1. ScCuHfS4 in Imma, No. 74, arsenic at the sulfur position (next to 1 Cu, 1 Hf and 2 Sc), 1 of 16 replaced: HSE (remark: doubtful: it includes the strain energy of another functional's geometry) ΔE_sub 3.10 eV